amorphous indium gallium zinc oxide with an atomic ratio of In:Ga:Zn = 4:1:1, 12 non-hydroxyl O atoms (those within 4 Å of the defect) at interstitial H (charge -1; as a hydroxyl; nearest metals In at 2.4 Å, Zn at 2.5 Å, In at 2.5 Å, In at 2.8 Å and In at 2.9 Å) / r2SCAN (remark: not checked against measurements; a learned potential made the glass; metals trap two of the electrons, and in HSE06 such forms are almost never as stable as charge +1; includes a lasting rearrangement of the glass; without the cell's charged background, about 0.2 eV higher per unit of positive charge) / mean initial-state O 1s binding-energy shift (relative to the same atoms without the defect): -0.20 eV
amorphous In2O3, O atom (bonded to 4 In at 2.08 to 2.21 Å), defect-free, quenched sample 3 / r2SCAN (remark: such values missed their lab check; a learned potential made the glass) / quadrupole coupling C_Q of ¹⁷O: -1.64 MHz / field-gradient asymmetry η: 0.88
the reaction H2O* + I* → HI* + OH* on Al-terminated Al3Ta(110) / rev-vdW-DF2 / O-H distance in the transition state (breaking bond): 1.64 Å / H-I distance in the transition state (forming bond): 1.71 Å / magnitude of the transition state's imaginary frequency (rigid slab): 5 cm-1 / net Bader charge on the adsorbate in the transition state: -0.93 e / zero-point correction to the forward barrier: -0.13 eV
wurtzite AlN (P63mc, No. 186), nitrogen antisite on the aluminum site, charge -3, spin 1/2, about C1 symmetry, nucleus: Al with 4 N at 1.83 to 1.90 Å, 3.64 Å from the atom with the most spin / r2SCAN on HSE06 geometries / quadrupole coupling eQVzz/h of ²⁷Al: -3.81 MHz / net spin on the atom (in its Voronoi cell): 0.003 electrons
atomic H on acac-precovered Ir(111) (3.1 acac/nm²), 1.61 nm² cell, acac: acetylacetonate / RPBE//rev-vdW-DF2 (remark: the same calculation in rev-vdW-DF2 missed its lab check on clean surfaces; the layer rearranges into a lower form than its reference; the search may have missed a lower arrangement of the layer; the clean surface's cell may differ in width) / change in adsorption energy from the clean surface (positive if weaker): 0.26 eV
polar orthorhombic (Pca21) ZrO2 with Ba on 3.12% of the cation sites and compensating vacancies on 1.56% of the O sites, (111) film at -2% biaxial strain, one quasi-random Zr31BaO63 cell / r2SCAN+rVV10 / mean Born effective charge of Ba: 2.88 e / mean Born effective charge of Zr: 5.36 e / mean Born effective charge of O: -2.68 e
boron-doped wurtzite Al0.67Sc0.33N (8.33% of cation sites), unstressed, one Al28Sc16B4N48 SQS, uniform polarity inversion across the flat-layer hexagonal state / r2SCAN (remark: the same calculation in r2SCAN+rVV10 missed its lab check; real films switch at far lower fields) / intrinsic coercive field from the path's steepest slope (forward): 23.4 MV/cm / intrinsic coercive field from the path's steepest slope (backward): 26.8 MV/cm
CrB-type VB (Cmcm, No. 63), (011)-oriented single crystal, current direction [100], completely diffuse boundary scattering at the surfaces / r2SCAN + a Boltzmann size-effect model (remark: not checked against measurements; its bulk resistivity comes from a calculation that missed its lab check) / thin-film resistivity at 295 K (5 nm thick): 32.9 μΩ cm / thin-film resistivity at 295 K (10 nm thick): 23.7 μΩ cm / thin-film resistivity at 295 K (20 nm thick): 18.5 μΩ cm
RhAl(001)/PbTiO3(001)/RhAl(001) capacitor (P4mm film, Rh-terminated electrodes) under short-circuit boundary conditions, 16 cation planes thick, ending in TiO2 below and PbO above, CsCl-type RhAl strained to fit the film, abrupt single-domain model, polarized away from the top interface / r2SCAN+rVV10 (remark: not checked against measurements; the electrode is strained by up to 7.8%; carriers spilled into the film in r2SCAN+rVV10, so barriers and fields reflect a pinned band edge, not the interface) / out-of-plane electric field in the film (negative if it opposes the polarization): -3.8 MV/cm
suspended 6-cation-layer-thick TiO2 membrane cut parallel to the (112) plane of anatase (I41/amd), NH3 adsorbed on both faces, 1 per 29 Å² on each / one-shot HSE06 on r2SCAN+rVV10 orbitals and geometries (remark: not checked against measurements) / surface energy (mean of both faces, relative to the crystal and free NH3 at 0 K): 0.24 J/m² / energy change from the bare film (per NH3 taken up, negative if favorable): -1.121 eV
amorphous indium gallium zinc oxide with an atomic ratio of In:Ga:Zn = 1:3:6, O atom (neighbours Ga at 1.78 Å (which has 4 O), Ga at 1.80 Å (4 O), Zn at 2.16 Å (5 O)), defect-free, melt-quenched sample 2, broadened by 1 eV, energy scale aligned to the experimental peak of ZnO / r2SCAN with half a core hole (remark: such values missed their lab check; a learned potential made the glass) / onset of the O K-edge absorption (where the cross-section reaches 0.25 Mb): 532.60 eV / centroid of the O K-edge absorption (over 528 to 548 eV): 539.56 eV / peak energy of the O K-edge absorption (1st of 5 peaks): 534.4 eV / peak energy of the O K-edge absorption (2nd of 5 peaks): 537.0 eV / peak energy of the O K-edge absorption (3rd of 5 peaks): 540.0 eV / peak energy of the O K-edge absorption (4th of 5 peaks): 543.4 eV
Br loss from SiBr2CH3* to give SiBrCH3* and Br* on the Si-terminated (210) facet of HfSi (axis convention b < c < a) / RPBE//rev-vdW-DF2 / activation barrier from the adsorbed reactant: 0.06 eV
Al(N(CH3)2)2Cl adsorbed on the Al/Ir-terminated IrAl(110) surface / r2SCAN+rVV10//rev-vdW-DF2 (remark: the same calculation in rev-vdW-DF2 missed its lab check) / adsorption energy (negative if bound): -3.19 eV / formation energy (against Al(s), CH4(g), NH3(g), HCl(g) and H2(g)): -0.55 eV
CHC(CH)N* → CHCCH* + N* on the Si-terminated CoSi2(111) surface / RPBE//rev-vdW-DF2 (remark: not checked against measurements; the surface itself rearranges) / reaction energy (each species adsorbed separately): 1.17 eV
amorphous In-Ga-Zn oxide (In:Ga:Zn = 3:1:2), O atom (bonded to 2 In and 1 Ga at 1.85 to 2.07 Å), defect-free, quenched sample 5 / LAK on r2SCAN geometries (remark: such values missed their lab check; a learned potential made the glass) / quadrupole coupling C_Q of ¹⁷O: 4.23 MHz
gaseous BMe2(NC4H8), NC4H8: pyrrolidino / PBE0-D3(BJ) / B-C distance (centre to ligand): 1.581 Å / B-N distance (centre to ligand): 1.399 Å / intrinsic atomic orbital charge on the central B: 0.33 e / Bader charge on the central B: 2.05 e
4H-SiC (P63mc), Mo migration by the interstitial mechanism, path: the lowest for long-range travel within one plane, charge +1 / r2SCAN (remark: a rival form or path lies close; not checked against measurements) / migration volume (positive if pressure raises the barrier): 4.7 Å³
gas-phase abstraction reaction of H atoms with SiH2Cl2 to give SiHCl2 and H2 / ωB97X-D3(BJ) / H-H distance (new bond in the second product): 0.76 Å / H-H Mayer bond order (new bond in the second product): 1.00
cubic Y2O3 (Ia-3, No. 206), carbon–vacancy pair moving on the oxygen sublattice, path: the lowest for long-range travel, charge 0 / r2SCAN (remark: a rival form or path lies close; not checked against measurements) / migration volume (positive if pressure raises the barrier): 9.4 Å³ / slope of the migration barrier with tensile biaxial strain in the (001) plane (minimum over orientations): -204 meV/% / slope of the migration barrier with tensile biaxial strain in the (001) plane (maximum over orientations): 13 meV/% / slope of the migration barrier with tensile strain under uniaxial stress along [110] (minimum over orientations): -95 meV/% / slope of the migration barrier with tensile strain under uniaxial stress along [110] (maximum over orientations): 16 meV/%
bare W(110) surface, tetrakis(tert-butoxo)hafnium adsorbed on a full inhibitor layer of butanal (bound by butanal → C4H7O* + ½ H2; 4.0 per nm²), less one molecule per cell,, at a gas pressure of 10 Pa, in a 1.48 nm² simulation cell / transition-state theory on rev-vdW-DF2//r2SCAN+rVV10 (remark: not checked against measurements; with estimated vibrations) / log10 of the equilibrium fractional coverage by the intact molecule, ignoring reactions (250 °C): -8.7
RuAl intermetallic (Pm-3m, No. 221), zinc impurity atoms dissolved, chemical-potential range limited by precipitation of the pure elements or by vacancies forming spontaneously, without other compounds as competing phases / optB86b-vdW on r2SCAN geometries (remark: the same calculation in r2SCAN missed its lab check; this route is in doubt) / equilibrium activation energy of diffusion by Ru vacancies, from its most stable site (Ru-rich): 3.84 eV / equilibrium activation energy of diffusion by Al vacancies, from its most stable site (Ru-rich): 5.34 eV / equilibrium activation energy of diffusion by Ru vacancies, from its most stable site (Al-rich): 2.54 eV / equilibrium activation energy of diffusion by Al vacancies, from its most stable site (Al-rich): 9.07 eV
CaSnO3 (4H), stress σ = 0 / PBEsol (remark: not checked against measurements; the 4H hexagonal cell's phonons weren't tested) / energy relative to the perovskite phase: 386.2 meV per formula unit
*SiI3OCH(CH3)2 → *SiI2OCH(CH3)2 + *I on C54-TiSi2(111) (Si-terminated) / harmonic transition-state theory on rev-vdW-DF2 (remark: this method missed its lab check on barriers) / log10 of the forward rate constant in s⁻¹ (200 °C): 10.3 / log10 of the forward rate constant in s⁻¹ (300 °C): 10.7 / log10 of the forward rate constant in s⁻¹ (400 °C): 11.0 / log10 of the backward rate constant in s⁻¹ (300 °C, per site at unit coverages): -0.3 / log10 of the reaction probability per collision from the gas (300 °C): -0.7
gaseous SiF2I, name: difluoroiodosilyl radical / ωB97X-D3(BJ) / Hirshfeld charge on the Si atom: 0.40 e / Hirshfeld charge on each F atom: -0.19 e / Hirshfeld charge on the I atom: -0.03 e / Hirshfeld spin population on the Si atom: 0.67 / Hirshfeld spin population on each F atom: 0.06 / Hirshfeld spin population on the I atom: 0.21
bare Mo(110) against amorphous Si3N4 having 4.3 NH2 and 4.3 NH sites per nm², initial uptake of Mo(CO)6 after the inhibitor trimethylamine (100 Pa; a layer with a one-molecule gap in each cell wherever it stays), gas-phase precursor at a pressure of 10 Pa / transition-state theory on optB88-vdW//r2SCAN+rVV10 (no better than guessing on published processes) (remark: r2SCAN+rVV10 missed its lab check on sticking probabilities; first steps on ideal surfaces, not a film's selectivity; one patch of a glass that a learned potential made; the slab has a lower form; this approach missed its lab check on selectivity; uptake on Mo(110) is rough) / log10 of the uptake rate on Mo(110) over that on Si3N4 (150 °C): 10.4 / log10 of the uptake rate on Mo(110) over that on Si3N4 (250 °C): 9.2 / log10 of the uptake rate on Mo(110) over that on Si3N4 (350 °C): 8.4
gas-phase reaction TiCp(NMe2)3 + H2O → TiCp(NMe2)2(OH) + HNMe2 / r2SCAN-D4//PBE0-D3(BJ) (remark: not checked against measurements) / reaction enthalpy at 298 K: -56.3 kJ/mol
one Mo atom on a free-standing octahedral (1T) PtSe2 monolayer missing one Se atom from the upper face and a nearest Se atom from the lower face / HSE06+rVV10 on r2SCAN+rVV10 geometries (remark: the same calculation in r2SCAN+rVV10 missed its lab check; may not be converged) / energy relative to the free atom (at the transition state for passing through): -3.56 eV / energy relative to an adatom on the pristine sheet (at the transition state for passing through): -1.99 eV
isolated system of one neutral fluorine atom and one neutral tantalum atom, lowest-energy state found, separate α and β spatial orbitals / scalar-relativistic LDA (remark: unlike r2SCAN's) / net number of unpaired spins (1.5 Å apart): 2
dissociation of adsorbed Hf(NH)I2 into adsorbed HfNI2 and H on the Hf/N-terminated HfN(100) surface / rev-vdW-DF2 (remark: the program warned about an electronic state; the barrier may be too low, as DFT didn't follow the whole path) / N-H distance in the transition state (breaking bond): 1.38 Å / magnitude of the transition state's imaginary frequency (rigid slab): 1292 cm-1 / net Bader charge on the adsorbate in the transition state: -1.09 e / zero-point correction to the forward barrier: -0.12 eV
gaseous PtF3, name: platinum trifluoride / ωB97M-V//ωB97X-D3(BJ) / change in the anion's energy on relaxing from the neutral's geometry: -0.31 eV
5-layer stack of BN in Ab Ba Ac Cb Bc stacking, stacking listed bottom to top, anions in uppercase / r2SCAN+rVV10 / lattice constant (fixed at the lone layer's): 2.498 Å
Ge(100)-(2×1), with one OH and one H on each dimer, and every OH on the same side of the row, gain peak (mostly the antisymmetric C-H stretch of CH3 bonded to C; the higher in wavenumber of 2 such) in the infrared difference spectrum (after less before, reacting groups only, field normal to the surface, 20 cm-1 line width) of the step O-H* + Hf(NEtMe)4 → O-Hf(NEtMe)3* + HNEtMe, 1.3 nm² cell / r2SCAN+rVV10 (remark: not checked against measurements; this method's intensities are noisy on Si and Ge, and weak ones by twofold or more; the product may have lower forms) / infrared intensity gained (per cell, as that of one line of the same height): 30 km/mol